DFT results

formula; space group; system; method; remark; result
(010) Ag2 Ca1 F8 Zn1 surface; C2/m, no. 12; 3.4 Å film; DFT-LDA; -; DOS within ~0.2 eV of EF 0.675 states/eV per atom
(100) Ir8 Ni2 V1 surface; C2/m, no. 12; 6.5 Å film; r²SCAN; -; DOS within ~0.2 eV of EF 0.996 states/eV per atom
(11-20) Co1 Cu3 In6 surface; P3m1, no. 156; 8.9 Å film; BEEF-vdW; doubtful; DOS within ~0.2 eV of EF 0.409 states/eV per atom
CaIr2O6; P-31m; (11-20) surface, 5.2 Å film; r²SCAN; -; "DOS within ~0.2 eV of EF 0.210 states/eV per atom; electron spin polarization in an energy window around EF 14.13 %; maximum local spin moment 0.416 Bohr magnetons"
Ta1 W5; C2/m, no. 12; -; HSE; -; DOS within ~0.2 eV of EF 0.272 states/eV per atom
(10-10) Al3 In2 Rh1 Y3 surface; P-62m, no. 189; 6.2 Å film; r2SCAN+SOC; doubtful; DOS within ~0.2 eV of EF 0.890 states/eV per atom
L10 NiFe; P4/mmm; (110) surface, 7.0 Å film; GGA-PBEsol; -; "DOS within ~0.2 eV of EF 1.093 states/eV per atom; electron spin polarization in an energy window around EF -66.05 %; maximum local spin moment 2.900 Bohr magnetons"
(001) In2 Ir1 Sr1 surface; Cmcm, no. 63; 12.1 Å film; r2SCAN+SOC; -; DOS within ~0.2 eV of EF 0.570 states/eV per atom
(100) Ge2 Nd1 Ru2 surface; I4/mmm, no. 139; 6.3 Å film; r²SCAN; -; DOS within ~0.2 eV of EF 0.668 states/eV per atom
(11-20) Hf1 N1 Ti1 surface; P3m1, no. 156; 6.2 Å film; HSE; -; DOS within ~0.2 eV of EF 0.522 states/eV per atom
(001) Ba1 Ir2 surface; P4_332, no. 212; 8.4 Å film; r²SCAN; -; DOS within ~0.2 eV of EF 0.643 states/eV per atom
(100) Al1 La2 Si1 surface; P2_1/m, no. 11; 5.8 Å film; GGA-PBEsol; -; DOS within ~0.2 eV of EF 1.300 states/eV per atom